Compound; Symmetry; Case; Functional; Theoretical band gap [eV]
TiMoAs2; Pmc21; +2% uniaxial strain along [001]; TPSS; 0.00